Relaxed structures from a DFT study of the reaction N-H* + MgCp2 → N-Mg(C5H5)* + CpH (first ligand exchange) on TiN(111), with a full layer of NH in the places of the next N

They can include metastable forms and reference structures, such as a clean host or a free molecule. Learned potentials proposed many of the starting structures, and made any amorphous part.

A slab (C5H16MgN48O12Ti48), relaxed in r2SCAN+rVV10 with the first 48 atoms held:
130
Lattice="10.3475 0 0 -5.1737 8.9612 0 0 0 27.5" pbc="T T F"
O 1.725 0 6
O 6.898 0 6
O -0.862 1.494 6
O 4.311 1.494 6
O 1.725 2.987 6
O 6.898 2.987 6
O -0.862 4.481 6
O 4.311 4.481 6
O -3.449 5.974 6
O 1.725 5.974 6
O -0.862 7.468 6
O 4.312 7.468 6
Ti 3.449 0 6.95
Ti 8.623 0 6.95
Ti 0.862 1.494 6.95
Ti 6.036 1.494 6.95
Ti -1.725 2.987 6.95
Ti 3.449 2.987 6.95
Ti 0.862 4.481 6.95
Ti 6.036 4.481 6.95
Ti -1.725 5.974 6.95
Ti 3.449 5.974 6.95
Ti -4.311 7.468 6.95
Ti 0.862 7.468 6.95
N 0 0 8.169
N 5.174 0 8.169
N 2.587 1.494 8.169
N 7.761 1.494 8.169
N 0 2.987 8.169
N 5.174 2.987 8.169
N -2.587 4.481 8.169
N 2.587 4.481 8.169
N 0 5.974 8.169
N 5.174 5.974 8.169
N -2.587 7.468 8.169
N 2.587 7.468 8.169
Ti 1.725 0 9.389
Ti 6.898 0 9.389
Ti -0.862 1.494 9.389
Ti 4.311 1.494 9.389
Ti 1.725 2.987 9.389
Ti 6.898 2.987 9.389
Ti -0.862 4.481 9.389
Ti 4.311 4.481 9.389
Ti -3.449 5.974 9.389
Ti 1.725 5.974 9.389
Ti -0.862 7.468 9.389
Ti 4.312 7.468 9.389
N 3.452 0.003 10.612
N 8.62 0.001 10.612
N 0.858 1.491 10.607
N 6.035 1.495 10.614
N 3.447 2.984 10.611
N 8.619 2.987 10.612
N 0.862 4.48 10.61
N 6.039 4.481 10.611
N -1.72 5.977 10.607
N 3.452 5.971 10.609
N -4.31 7.467 10.609
N 0.863 7.471 10.612
Ti 5.179 0.003 11.841
Ti 2.569 1.487 11.829
Ti 7.756 1.491 11.84
Ti -0.002 2.981 11.824
Ti 5.171 2.994 11.839
Ti -2.572 4.493 11.83
Ti 2.587 4.487 11.832
Ti 0.004 5.978 11.838
Ti 5.169 5.978 11.833
Ti -2.581 7.468 11.824
Ti 2.593 7.458 11.823
Ti 5.17 8.959 11.838
N 1.734 2.982 13.043
N -0.854 4.478 13.049
N 6.897 5.963 13.045
N 6.891 0.012 13.058
N -0.861 1.493 13.053
N 4.314 1.49 13.051
N 6.899 2.983 13.051
N 4.305 4.491 13.05
N 1.729 5.982 13.05
N -0.863 7.466 13.054
N 4.302 7.468 13.05
N -3.452 8.952 13.05
Ti 0.859 4.473 14.244
Ti -4.303 7.468 14.246
Ti 0.856 1.487 14.287
Ti -1.717 2.992 14.282
Ti 3.467 2.962 14.283
Ti 6.049 4.453 14.286
Ti -1.715 5.978 14.288
Ti 3.441 5.99 14.274
Ti 0.867 7.468 14.289
Ti -1.731 8.956 14.284
Ti 3.447 8.96 14.287
Ti 6.002 1.552 14.384
N 5.163 3.005 15.313
N 2.575 1.484 15.354
N 7.769 1.496 15.361
N 0.01 2.988 15.353
N -2.573 4.486 15.354
N 2.624 4.47 15.419
N 5.162 5.934 15.425
N 0.013 5.966 15.354
N -2.593 7.46 15.355
N 2.586 7.469 15.365
N 5.174 8.947 15.354
N -0.005 8.955 15.361
H 2.102 4.519 16.294
H 5.379 6.415 16.299
H 0.008 0.009 16.369
H 2.593 1.509 16.369
H 7.773 1.514 16.376
H -0.004 2.988 16.368
H 7.748 4.482 16.369
H -0.011 5.964 16.369
H -2.585 7.473 16.37
H 2.599 7.456 16.38
H -0.015 8.957 16.376
Mg 4.386 4.337 16.686
H 2.185 3.499 18.71
C 3.181 3.92 18.714
C 3.504 5.299 18.71
H 2.796 6.118 18.703
H 4.482 2.11 18.776
C 4.391 3.186 18.757
H 6.512 3.862 18.841
C 5.462 4.111 18.782
C 4.913 5.417 18.757
H 5.473 6.342 18.805
